Calculated properties

The etch step (*Si)(*SiH)SiF2 + HCl(g) → (*Si)SiClF2 + *SiH2 (HCl breaking the Si-Si chain bond; once the site has reacted with 1 HF) on hydrogen-terminated silicon (110) with one Si-H bond per top-layer atom (1.25 nm² slab model) was studied in RPBE//r2SCAN+rVV10 (remark: r2SCAN+rVV10 missed its lab check on barriers), where its Ea (from the adsorbed state) equals 1.49 eV, its saddle-point energy relative to the separated-reactant asymptote equals 1.47 eV and its reverse barrier height equals 0.94 eV.